DFT results

Within HSE06@PBE, ZrSn₃S₈ (P2/m) is found to have a calculated band gap Eg of 1.34 eV.
Within DFT (r2SCAN), VPt₂Si₃ (Pmc2₁) is found to have a DOS near EF (about ±0.4 eV) of 0.289 states/eV per atom.
Ga₅AlAs₆ (C222) was studied in MACE-MPA-0+D3(BJ) (machine-learned potential), where its formation energy per atom equals -0.34 eV/atom.
Within DFT-PBE, an atomically thin sheet of AsPTe₃ is found to have a calculated largest eigenvalue gap in the neighborhood of the Fermi level of 0.400 eV and a calculated HOMO-LUMO gap of 0.400 eV.
Within BLYP, famatinite Cu₃SbS₄ is found to have a DOS near EF (about ±0.4 eV) of 0.293 states/eV per atom.
Within revPBE+D3(BJ), an atomically thin sheet of InSbSe₃ (C2/m) (2-layer) is found to have a work function of 5.23 eV.
Within HSEsol, the (110) facet of CsKSe (F4̄3m) (14.2 Å slab) is found to have a calculated direct band gap of 2.519 eV.
Si₆CSnGe₄ (Cm) was studied in DFT (r2SCAN) (remark: doubtful: it includes the strain energy of another functional's geometry), where its formation energy per atom equals 0.22 eV/atom.
Within PET-OMat-S (machine-learned potential), the (010) surface of OsSbSe (P21/c) (12.6 Å film) is found to have a surface energy σ of 0.97 J m⁻².
sphalerite ZnTe was studied in DFT-PBE, where its Γ-point frequency of the computational cell's topmost phonon branch equals 174.2 cm-1.
Neutral Cuᵢ in Ga₃Al₄P₇ (R3m) (vs. pure elements, 42 atoms/cell) was studied in PET-OMAD-S (machine-learned potential), where its formation energy E_f equals 0.92 eV.
Within DFT-PBEsol, Co2ZrSi2 (I4/mmm) is found to have a DOS near EF (about ±0.2 eV) of 0.498 states/eV per atom.
HfSiC₂ (P3m1) was studied in PW91, where its calculated band gap Eg equals 1.25 eV.
The (111) surface of Co3Al (Pm-3m) (4.1 Å film) was studied in DFT-PBEsol, where its work function equals 4.82 eV.
Hg(Al) in SrLaAlO₄ (I4mm) (substitution level 1/5) was studied in DFT-PBEsol, where its cell spin magnetic moment equals 1 Bohr magnetons and its largest local spin magnetic moment μ_spin equals 0.240 Bohr magnetons.
When CdSnAs2 (I-42d) is measured, the formation enthalpy is -60.7 kJ/mol. Within PBE+D3, chalcopyrite CdSnAs₂ is found to have a formation energy per atom of -0.15 eV/atom.